Simulation summary

With r2SCAN+rVV10, we obtain for a surface Al atom (bonded to 3 N, and to F of the adsorbate; 0.1 Å above the adsorbate-free surface's top heavy atom; one of 2 alike) beside intact adsorbed BF3 on bare, unpassivated (101̄0) AlN (adsorbed at an areal density of 1.08/nm²) (remark: at best metastable, as a reacted form is lower; a bond of the surface opens) a minimum bond distance r_min(Al–N) of 1.76 Å, a longest Al–N bond of 1.90 Å and an Al(surface)-F(adsorbate) bond distance of 1.86 Å.